Simulation summary

aminated m-HfO2(001) (3.8 μ-NH2 nm⁻², 3.8 μ-OH nm⁻²), Hf atom (bonded to 4 N, and to O and N of the surface) of intact adsorbed Hf(NMe2)4, adsorbed at a surface density of 0.95 × 10¹⁴ per cm²; HSE06 ΔSCF on r2SCAN+rVV10 geometries (remark: its lab check passed, but had no case like this; the surface is metastable, as it has a lower form; at best metastable, as a reacted form is lower; less sure for a transition metal in a compound); Hf 4f7/2 relative binding energy (substrate line set to zero): -0.87 eV